Computed values

[PBEsol] LiAg4F5 [I4/m]: V/N = 12 Å^3/atom
[HISS] chromium sulfide bromide [Pmmn]: computed band gap = 2.3 eV; vs measured: band gap = 1.5 eV (approximate)
[PBEsol] Al5As3P2 [R3m] (remark: without LO-TO splitting): highest Γ-point phonon frequency = 449 cm⁻¹
[MACE-MPA-0 (machine-learned potential)] Mn3PdC [Pm-3m] (remark: not the ground state): V/N = 12 Å^3/atom